DFT results

1. GeSn2S3Se3 (space group No. 146): HSE06+D3(BJ) calculated band gap 1.32 eV
2. MgCdTe2 (space group P-4m2): SG4 calculated band gap 1.47 eV
3. Li2MgCd (space group No. 225), same cell size and shape as Li2MgIn: HSE06 hybrid DFT calculated band gap 0.00 eV
4. MgLaCu2 (space group No. 225), +1.2% equibiaxial strain in (111): DFT-LDA calculated band gap 0.00 eV
5. TaRh5 (space group No. 65): HSE06 hybrid DFT calculated band gap 0.00 eV
6. In2Ga3P3As2 (space group R3m), +0.5% biaxial strain in the (11-20) plane: DFT-LDA calculated band gap 0.00 eV
7. Pb4SnSSe4 (space group R3m): revPBE0 calculated band gap 1.22 eV
8. NaScS2 (space group No. 164): GW (G0W0@HSE06) calculated band gap 3.69 eV
9. Ga3AlSbAs3 (space group P3m1): r2SCANh calculated band gap 0.45 eV
10. selenious anhydride (space group No. 26): HSE06+D3 calculated band gap 5.18 eV
11. AgCu2Ga (space group No. 187), same cell size and shape as AgCu2Al: mBEEF calculated band gap 0.00 eV
12. La4AsPI4 (space group No. 12): HSE06+D3(BJ) calculated band gap 0.00 eV
13. SnGe2Si5 (space group No. 111), [001] axis strained by +2%, remaining dimensions unchanged: HSE06 hybrid DFT calculated band gap 0.78 eV
14. CaInBr3 (space group No. 63): GW (G0W0@r2SCAN) calculated band gap 4.88 eV
15. Ta2NbCo6Ga3 (space group No. 71): HSE03 calculated band gap 0.00 eV
16. BaMgPd2Zn (space group No. 119): DFT (PBEsol) calculated band gap 0.00 eV
17. Pb3CaTe4 (space group No. 65): DFT (PBEsol) calculated band gap 0.86 eV
18. AlRu2B2 (space group No. 127): DFT-LDA calculated band gap 0.00 eV
19. Ti2CdN (space group No. 63): DFT (PBEsol) calculated band gap 0.00 eV
20. NaLiCdO2 (space group No. 156): HSE06 hybrid DFT calculated band gap 2.27 eV
21. BeCu2BrCl3 (space group No. 8): DSH calculated band gap 5.99 eV
22. BaPb2F6 (space group No. 71), at 10 gigapascals: HSE06 hybrid DFT calculated band gap 5.62 eV
23. In5Ga2P5As2 (space group No. 160), -0.75% equibiaxial strain in (0001): RS-DDH calculated band gap 0.74 eV
24. BaSr2CaTe4 (space group No. 10): MN15 calculated band gap 3.43 eV